First-principles data

1. M-type GdTaO4, neutral missing O atom: r2SCAN meta-GGA change of the net moment by a vacancy 0.00 μB
2. ZrTi4N6(130) surface (#63): r2SCAN meta-GGA work function 3.10 eV
3. AsSe2(20-3) surface (#5): the study of adsorption in HSE06+D4 (starting from r2SCAN+rVV10's structures) adsorption energy of CO by HSE06+D4 -0.23 eV
4. GaTaO4 (C2/m): r2SCAN meta-GGA energy of formation -2.67 eV per atom
5. Cs2AgAl3F12 (R-3m): G0W0@r2SCAN calculated band gap by G0W0 7.97 eV
6. Nb5Mo5Si6 (Cm), (40-3) surface: r2SCAN meta-GGA surface energy 2.61 J/m²
7. Cu2CdGeTe2Se2 (#5): r2SCAN+rVV10 volume 25.4 Å³ per atom
8. Zr2N (#136): r2SCAN meta-GGA density 6.74 g/cm³, cohesive energy 6.77 eV/atom, states at Fermi level 0.435 per eV per atom
9. TlCu4S3 (P4/mmm), (001) surface, another cut: DFT (PBEsol) surface energy 0.37 J/m²
10. Fe2Co2Al(116) surface (#139): r2SCAN meta-GGA surface energy 2.62 J/m²
11. Ca2Pd3Ge(01-12) surface (#166): r2SCAN meta-GGA work function 3.45 eV
12. Mn5Ga3 (#65): r2SCAN meta-GGA volume 14.2 Å³ per atom
13. La3AuSi3 (#44): r2SCAN meta-GGA volume 25.0 Å³ per atom
14. Y3ZrN4(201) surface (#65): r2SCAN meta-GGA adsorption energy of whole H2 in r2SCAN -0.11 eV
15. ScTe2 (#164): r2SCAN+rVV10 volume 30.2 Å³ per atom
16. Y6WO12 (R-3): r2SCAN+rVV10 bulk modulus 160 GPa
17. ordered Mg0.75Zn0.25Te (#121): G0W0 with spin-orbit coupling calculated band gap 3.39 eV
18. Sr7Mn4InSb4O24 (#1): HSE06 hybrid DFT largest atomic moment 4.05 μB, magnetisation 0.02 T, lead of parallel spins over the best other order -6 meV per magnetic atom
19. Sc2Ti2O7 (#12), neutral missing O atom, O-rich: r2SCAN meta-GGA defect formation energy 6.04 eV
20. LaCu3Ga4O12 (#204): r2SCAN meta-GGA volume 9.9 Å³ per atom
21. HfSe3 (#11): the study of doping limits (r2SCAN+rVV10, against HSE06's band edges) n-type doping limit below the conduction-band bottom -0.34 eV, p-type doping limit above the valence-band top -0.83 eV
22. Ga5As3Te3(110) surface (#8): r2SCAN meta-GGA (remark: may be polar) surface energy 0.56 J/m²
23. TlDy6S4 (#12): r2SCAN meta-GGA (remark: 4f levels left out) calculated band gap 0.00 eV
24. Cu16In7RhO32 (C2): r2SCAN+U largest atomic moment 0.63 μB, magnetisation 0.00 T, lead of parallel spins over the best other order -8 meV per magnetic atom
25. CuCdGaS3 (Cm): r2SCAN meta-GGA volume 20.7 Å³ per atom
26. DyPaO4 (#123): HSE06 hybrid DFT (remark: 4f levels left out) calculated band gap 4.03 eV
27. stannite CuZn2InS4: the study of doping limits (r2SCAN, against HSE06's band edges) n-type doping limit below the conduction-band bottom 0.44 eV, p-type doping limit above the valence-band top 0.43 eV
28. CaIn2Sb2 (P63/mmc): r2SCAN+rVV10 density 5.38 g/cm³, energy above competing phases -16 meV/atom, cohesive energy 3.19 eV/atom, states at Fermi level 0.03 per eV per atom
29. LaP2 (Cc): r2SCAN meta-GGA density 4.78 g/cm³, energy above competing phases -17 meV/atom, cohesive energy 4.84 eV/atom [expt.: density 4.86 g/cm³ (high-temperature LaAs2 type, single crystal)]
30. ScMg2Ag (Fm-3m): r2SCAN meta-GGA energy of formation -0.07 eV per atom
31. Ca2Mg2P3 (#12): r2SCAN+rVV10 net moment 0.00 μB per atom
32. LaNi2In2 (#12): DFT (PBEsol) net moment 0.00 μB per atom